Simulation summary

We ran B3LYP-D4/C-PCM on the second transition state in the aqueous cleavage of the Si-H bond of SiH2(SiH3)-H (a cluster model of silicon) by HF2⁻ with NH4⁺ (3 further explicit waters, etchant at 1 mol/L, its parts already together, associative path; at this point: Si-H breaks and H transfer) and found that its Si–H distance to the leaving group is 1.823 Å and its absolute value of the imaginary frequency is 452 cm⁻¹.
When an O atom (bonded to 1 Ga and 3 Zn; 3.69 Å from the defect) at interstitial H (charge +1; as a hydroxyl; nearest metals Zn at 2.4 Å, Zn at 2.4 Å, Zn at 2.6 Å, Ga at 2.7 Å and Zn at 2.7 Å) in amorphous Ga-Zn oxide (Ga:Zn = 1:1) is calculated with DFT (r2SCAN) (remark: not checked against measurements; a learned potential made the glass; includes a lasting rearrangement of the glass; without the cell's charged background, about 0.2 eV higher per unit of positive charge; with the core hole its sign may differ), the initial-state O 1s core-level binding energy shift relative to the O average in the defect-free film is 0.02 eV and the ΔE_B(O 1s, initial state) with respect to the same site in the defect-free cell is -0.13 eV.
When gaseous PH2(NHtBu) (name: (tert-butylamino)phosphine) is calculated with binary-encounter-Bethe (BEB) theory on G0W0 levels//ωB97X-D3(BJ) (remark: not checked against measurements), the ionization rate constant K_iz for Maxwellian electrons at T_e = 2 eV is 5e-16 m³/s, the ionization rate constant K_iz for Maxwellian electrons at T_e = 3 eV is 3.9e-15 m³/s, the ionization rate constant K_iz for Maxwellian electrons at T_e = 5 eV is 2.5e-14 m³/s and the ionization rate constant K_iz for Maxwellian electrons at T_e = 10 eV is 1.3e-13 m³/s.
We ran harmonic transition-state theory on r²SCAN+rVV10//rev-vdW-DF2 on CH3CH2I* dissociating to C2H5* + I* on Rh(111) at 2.5 Me-amd/nm² (1.57 nm² cell, Me-amd: N,N'-dimethylacetamidinate) (remark: the same calculation in rev-vdW-DF2 missed its lab check on clean surfaces' barriers; the slab's lower magnetic state isn't used) and found that its log10(k_1/s⁻¹), forward step, T = 200 °C is 9.3, its log10(k_1/s⁻¹), forward step, T = 300 °C is 9.8, its log10(k_1/s⁻¹), forward step, T = 400 °C is 10.2 and its log₁₀(k_−1/s⁻¹), reverse step, per site with θ = 1 for each reacting adsorbate, T = 300 °C is -5.2.
When the reaction N-H* + N-ZnEt* → (N)2Zn* + C2H6 (later ligand exchange; following N-H* + ZnEt2 → N-ZnEt* + C2H6; the grafted Zn is bonded to one N and one NH2 of the surface) on β-phase Si3N4(0001) at coverages of 6.0 NH2 nm⁻² and 6.0 NH nm⁻² (lateral cell size 1.50 nm²) is calculated with transition-state theory on r²SCAN+rVV10 (remark: this method missed its lab check on barriers; a lower path may exist; may be largely strain), the lg(k/s⁻¹) for passage through the transition state at 100 °C is -9.4, the lg(k/s⁻¹) for passage through the transition state at 200 °C is -4.7, the lg(k/s⁻¹) for passage through the transition state at 300 °C is -1.6 and the lg(k/s⁻¹) for passage through the transition state at 400 °C is 0.6.
We ran HISS on W on Ga's site with added H near the interface of amorphous SiO2 on amorphous InGaZnO4 (2.7 Å into the amorphous InGaZnO4 from interface 1) (remark: one site in one model; one charge is only metastable; the glass itself may hold the carrier; the passivant doesn't stay bonded at the defect; includes a wider rearrangement of the stack; an unsure charge correction; its depth differs with its charge; not checked against measurements) and found that its (+4/+1) charge transition level above the a-InGaZnO4 VBM is 3.57 eV.
When substitutional Ni in cubic diamond (C) (charge 0, spin 1, about C3v symmetry, nucleus: C with 3 C at 1.49 to 1.52 Å and 1 Ni at 1.76 Å, 1.76 Å from the atom with the most spin, mean of 3 alike) is calculated with hybrid DFT (HSE06), the A_iso(¹³C) is 25.1 MHz, the b(¹³C) (where A∥ = a + 2b) is 16.9 MHz, the net unpaired spin inside the atomic Voronoi polyhedron is 0.268 electrons, the local s-channel spin population (PAW-sphere projection) is 0.012 electrons and the p-orbital spin population in the atom's PAW sphere is 0.171 electrons.
When H interstitial in amorphous Ga-Zn-O (Ga:Zn = 2:1) (168-atom supercell, sample 1) is calculated with r²SCAN + transition-state theory (remark: a learned potential made the glass; not checked against measurements), the isotope ratio of diffusion coefficients D_H/D_D at T = 100 °C is 3.0, the isotope ratio of diffusion coefficients D_H/D_D at T = 200 °C is 2.3, the isotope ratio of diffusion coefficients D_H/D_D at T = 300 °C is 1.9 and the isotope ratio of diffusion coefficients D_H/D_D at T = 400 °C is 1.7.
We ran optB88-vdW//rev-vdW-DF2 on AlClI2 adsorbed on the Al-terminated NiAl(100) surface (remark: the same calculation in rev-vdW-DF2 missed its lab check on binding energies; some starts fell apart, so it may be short-lived) and found that its harmonic Gibbs free energy of adsorption at 10 Pa and 200 °C is -1.76 eV, its harmonic Gibbs free energy of adsorption at 10 Pa and 300 °C is -1.50 eV and its harmonic Gibbs free energy of adsorption at 10 Pa and 400 °C is -1.24 eV.
When a bilayer of PtSSe (Se-Pt-S from the bottom) on PtSSe (S-Pt-Se from the bottom) with its upper layer shifted 1/6 of the cell's long diagonal from AbC CbA stacking (sites lettered from the bottom, anions in capitals, AbC AcB is at 1/3) is calculated with r²SCAN+rVV10 (remark: not checked against measurements), the E_tot − E_tot(AbC AcB stacking) is 60.11 meV per unit cell, the interlayer spacing d (between the facing atomic planes) is 3.577 Å and the electrostatic potential difference (vacuum above minus vacuum below) is 10.9 mV.
When a freestanding (111)-oriented cubic Fm-3m HfO2 thin film with a thickness of 5 cation layers (with 2 adsorbed H2O per face in a 44 Å² surface unit cell) is calculated with r²SCAN on r²SCAN+rVV10 geometries (remark: not checked against measurements; the film left that phase as it relaxed, and what it became depends on the search), the slab energy in excess of the bulk crystal and free H2O at 0 K, divided by the total area of both surfaces is -0.101 J m⁻².
When an O atom (bonded to 1 H at 0.98 Å, 1 Si at 1.82 Å and 1 Hf at 2.20 Å; bonded to the added H; 0.6 Å into the amorphous SiO2 from the interface) at an O vacancy with added H (charge +3; 1.4 Å into the amorphous SiO2 from the interface) in a stack of orthorhombic Hf0.5Zr0.5O2(100) on amorphous SiO2 is calculated with PBEsol ΔSCF on HSE06 geometries (remark: atoms' shifts narrowly missed their lab check; one small model of the interface; the alloy is an ordered stand-in; includes a wider rearrangement of the stack; atoms move off their sites; the passivant doesn't stay bonded at the defect; includes this model's interface dipole), the oxygen 1s binding-energy shift relative to the mean line inside defect-free orthorhombic Hf0.5Zr0.5O2 is 2.42 eV, the initial-state ΔE_B of O 1s relative to the mean line in orthorhombic Hf0.5Zr0.5O2 without the defect is 1.33 eV and the O 1s core-level shift due to final-state effects, taking as reference the mean line inside the defect-free orthorhombic Hf0.5Zr0.5O2 film is 1.09 eV.